Computed values

r²SCAN run on a-InGaZnO4 obtained at a quenching rate of 270 K ps⁻¹, O atom (bonded to 1 In and 2 Ga; 2.71 Å from the defect) at an O vacancy holding one H (charge +1; as H on metal; the missing O was bonded to 1 In, 1 Ga and 2 Zn; nearest metals Zn at 1.6 Å, In at 2.2 Å, Zn at 2.6 Å, Ga at 3.1 Å and In at 3.4 Å) (remark: such values missed their lab check; a learned potential made the glass; includes a lasting rearrangement of the glass) finished: ¹⁷O QCC (C_Q) = 5.10 MHz, electric field gradient asymmetry parameter = 0.89